Computed values

La2CoSiGe (space group Cm) | r2SCAN | electronic DOS in a window of about ±0.2 eV centered on the Fermi energy: 0.773 states/eV per atom
PdIn₅ (space group P4/mmm, tetragonal), uniaxial [110] strain of -1.5% | PBEsol | electronic DOS in a window of about ±0.2 eV centered on the Fermi energy: 0.382 states/eV per atom | strain energy: 0.815 meV per atom | uniaxial stress (+ tensile, − compressive): -0.699 GPa
ordered Ti₀.₇₅Hf₀.₂₅C (space group Cmmm, orthorhombic) | r2SCAN | electronic DOS in a window of about ±0.2 eV centered on the Fermi energy: 0.129 states/eV per atom
SnGe7C2 (space group I-4m2), +1.5% uniaxial strain along [100] | GFN1-xTB (tight binding) | electronic DOS in a window of about ±0.2 eV centered on the Fermi energy: 0.187 states/eV per atom | strain energy: -0.460 meV per atom | uniaxial stress (+ tensile, − compressive): 0.178 GPa
V₃FeAl₂C₂ (space group P3m1, trigonal) | r2SCAN | electronic DOS in a window of about ±0.2 eV centered on the Fermi energy: 0.435 states/eV per atom | spin polarization near EF: -25.76 % | maximum atom-resolved spin moment: 1.912 μB
YZnIn (space group P6̄m2, hexagonal) | vdW-DF3-opt1 | electronic DOS in a window of about ±0.2 eV centered on the Fermi energy: 0.630 states/eV per atom | Fermi-surface average of vF: 5.133 10⁵ m/s
Ti₆O (space group P3̄1m, trigonal), -2.4% (112̄0) biaxial strain | PBEsol | electronic DOS in a window of about ±0.2 eV centered on the Fermi energy: 0.774 states/eV per atom | strain energy: 13.61 meV per atom | average in-plane stress (σxx + σyy)/2 (tensile > 0): -6.245 GPa
Pb₂TiBiSe₆ (space group R3̄, rhombohedral), -3% (0001) biaxial strain | revTPSS | electronic DOS in a window of about ±0.2 eV centered on the Fermi energy: 0.452 states/eV per atom
LaNiRuSi₂ (space group P4/nmm, tetragonal) | r²SCAN-L | electronic DOS in a window of about ±0.2 eV centered on the Fermi energy: 0.525 states/eV per atom
antiperovskite Sc₃InN (space group Pm3̄m, cubic), 4.5 GPa | LDA | electronic DOS in a window of about ±0.2 eV centered on the Fermi energy: 0.456 states/eV per atom
FePtPd₃Ir₃ (space group Pmm2, orthorhombic) | LDA | electronic DOS in a window of about ±0.2 eV centered on the Fermi energy: 1.162 states/eV per atom | spin polarization near EF: -1.08 % | maximum atom-resolved spin moment: 2.868 μB
Hf₃Mn₂Ag (space group P4/mmm, tetragonal), 15 GPa | HSE06 | electronic DOS in a window of about ±0.2 eV centered on the Fermi energy: 0.361 states/eV per atom